DFT results

r²SCAN predicts that the Ni adatom on Ni/Si-terminated δ-Ni2Si(101) (without reconstruction, thermodynamically most stable termination) (remark: not checked against measurements; a lower path may exist; may include the magnetism of the slab's underside; uses lower magnetic states in which it wasn't relaxed) has a Vineyard attempt frequency (across [010]) of 12 THz and a magnitude of the saddle's imaginary frequency (across [010]) of 3.4 THz.